## ZnBeSi2As4 (I-42m)
DFT-LDA results
remark: doubtful: it includes the strain energy of another functional's geometry
E_form: -0.17 eV per atom

## V2ZrSrO8 (P-3m1)
HSE results
E_form: -2.93 eV per atom

## GaRbTe2 (I4/mcm)
DFT-LDA results
E_form: -0.70 eV per atom

## SnCuPdSc (F-43m)
r²SCAN results
E_form: -0.64 eV per atom